r2SCAN+D4 run on Cd4Te3Se (space group P63mc) (remark: doubtful: it includes the strain energy of another functional's geometry) finished: energy of mixing from CdTe and CdSe in the P63mc structure = 6.604 meV/atom